Calculated properties

We ran r2SCAN on tetragonal Sn2PtNb2Zr3 (I4/m, no. 87) and found that its shear modulus is 54 GPa and its Young modulus is 144 GPa. When monoclinic Bi3SbTe6 (Pm, no. 6) is calculated with r2SCAN+rVV10, the volume per atom is 34.5 A^3/atom. We ran r2SCAN on BaB6 (Pm-3m) and found that its ρ is 4.32 g/cm³, its crystal binding energy relative to isolated atoms is 6.10 eV per atom and its DOS at the Fermi level is 0.01 per eV per atom. Experiment gives BaB6 (Pm-3m) a density of 4.25 g/cm³ (X-ray density). When trigonal Fe8Nb3Hf (P3m1, no. 156) is calculated with r2SCAN, the E_f is -0.07 eV per atom.